Computed values

We ran r2SCAN+rVV10 on BaSr2Sn3O9 [P4/mmm, No. 123] (same cell size and shape as BaSr2Ti3O9) and found that its effective mass of electrons is 0.28 m_e.
When FeB-type YPt (uniaxial [001] strain of -1.2%) is calculated with GGA-PBE, the density of states within about 0.2 eV of the Fermi energy is 0.586 states/eV per atom.
We ran GGA-PBE on ScTaO4 [Cmmm, No. 65] (ε_biax = -3.6% in the (001) plane, all other strains zero) and found that its mean distance to the closest neighbouring atom is 1.975 Å, its minimum distance from O to its nearest neighbors is 1.925 Å and its largest O–ligand distance in the first coordination shell is 2.082 Å.
We ran GGA-PBE on HfSi5Ge6 [C2, No. 5] and found that its cell volume per atom is 23 Å³ per atom.